According to r2SCAN meta-GGA, C on Si's site next to Ga on Si's site in alpha-quartz SiO2 (P3221) (charge -1, atom: O with 1 C at 1.33 Å and 1 Ga at 1.85 Å, 1.3 Å from the defect) has a Bader charge of O (ground state) of -1.27 e and a change in the Bader charge of O (from the perfect crystal) of 0.36 e.